DFT results

Formula, Symmetry, Case, Method, Result
CaInNO, #29, at the lattice parameters of CaGaNO, HSE12, computed energy band gap 2.95 eV
ScRhGe, #189, -, PBEsol, cell volume per atom 16.1 Å3/atom
MoO₂ (molybdenum dioxide), #205, -, LDA, density of electronic states g(E) within roughly 0.4 eV on either side of the Fermi level 0.751 states/eV per atom; spin polarization near the Fermi level 17.24 %; maximum local spin moment 1.206 μB
CuGaOSe, P3m1, at 2.5 GPa, HSE03, computed smallest direct gap 0.706 eV
YbPt, #221, -, rVV10, density of electronic states g(E) within roughly 0.2 eV on either side of the Fermi level 10.48 states/eV per atom; mean Fermi speed 0.336 10⁵ m/s
LiSc2BiO6, R3, R3 order with 100% unlike pairs, HSE06, cell volume per atom 12.1 Å3/atom
Sr3Ca3Zn2, Pmm2, -, r2SCAN, cell volume per atom 37.6 Å3/atom
MnHg₃Se₄, #215, antiferromagnetic order between adjacent (110) planes, r2SCAN, maximum local spin moment 4.349 μB; energy relative to the FM-initialized state -6.27 meV per Mn atom